First-principles data

Calculations on LaIn(PO₄)₂ [P-3, trigonal] with r2SCAN yield a mean Bader basin volume V_Bader of La of 18.4 Å3, a mean Bader basin volume V_Bader of In of 11.6 Å3, a mean Bader basin volume V_Bader of P of 2.7 Å3 and a mean Bader basin volume V_Bader of O of 15.1 Å3.

With HSE06, we obtain for LuNbO₄ (lutetium orthoniobate) [C2/m, monoclinic] a calculated Eg of 4.90 eV.

Calculations on LiC₄PN₄F₂ [Pbcm, orthorhombic] with r2SCAN yield a valence-band separation Ev1 − Ev2 of 0.00 eV.

With r2SCAN, we obtain for Ti5MoIr6 [Immm] a ħω_p of 3.62 eV, a √⟨v_F²⟩ of 4.27 ×10⁵ m/s, a product of resistivity and mean free path of 17.4 ×10⁻¹⁶ Ω m², a lowest plasma frequency ωp of 3.13 eV, a maximum plasma frequency of 3.87 eV and a ρ × λ (best axis) of 14.0 ×10⁻¹⁶ Ω m².

Calculations on Zr₂Pt₃Zn [P4mm, tetragonal] with r2SCAN yield a density of states at the Fermi level with spin-orbit coupling of 0.36 per eV per atom and a cohesive energy including spin-orbit coupling of 5.67 eV per atom.

With r2SCAN, we obtain for BaRh₄Sn₆ [I-42m, tetragonal] an unscreened Drude plasma frequency ħω_p of 2.74 eV, a smallest principal Drude plasma energy ħω_p of 1.74 eV, a lowest plasmon energy of 13.38 eV, an absorptance averaged over the solar spectrum in the opaque limit of 50 %, a visible transmittance T_vis at a film thickness of 10 nm of 18 % and a hyperbolic bandwidth of 0.00 eV.

With r²SCAN+U+rVV10, we obtain for TlMoH₂Br₈ [P-1, triclinic] a spin splitting between the valence band edges of 0.48 eV and an energy of the other spin channel's band edge above the conduction band minimum of 1.65 eV.

With r²SCAN+rVV10 shifted to the HSE06 gap, we obtain for C15H14N2OS2 [P-1] a refractive index at 589 nm in a direction 43° from the a axis of 1.70, a n at 589 nm along the indicatrix axis 37° from the crystallographic c axis of 1.93 and a refractive index at 589 nm in a direction 48° from the a axis of 2.19.

Calculations on Sc₃RhIn₂ [Cmmm, orthorhombic] with r2SCAN yield a shortest Sc–Rh bond length of 2.71 Å and a shortest Sc–In bond length of 2.93 Å.

Calculations on Nb2Rh2In [P4/mbm] with r2SCAN yield a 4d-projected local density of states at the Fermi level per eV per niobium atom of 0.76, a 4d-projected local density of states at the Fermi level per eV per rhodium atom of 0.36, a 5s-projected local density of states at the Fermi level per eV per indium atom of 0.047 and a 5p-projected local density of states at the Fermi level per eV per indium atom of 0.22.

Calculations on Ag₆Cu₃F₁₄ [P1, triclinic] with r²SCAN+U yield a shortest Cu–F bond length of 1.87 Å and a shortest Ag–F bond length of 2.13 Å.

With r²SCAN+rVV10, we obtain for Ba₄Pt [P2/m, monoclinic] a D_calc of 4.72 g/cc.